Calculated properties

According to r2SCAN, titanium nitride (Fm-3m, No. 225) (uniaxial tension along [111] superimposed on a constant hydrostatic pressure of 4 GPa, other stress components relaxed, stress and strain relative to the hydrostatic state) has a distance between the Ti-N neighbours that the load stretches most (at 12.5% tensile strain) of 2.165 Å and a distance between the Ti-N neighbours that the load stretches most (at 15% tensile strain) of 2.179 Å.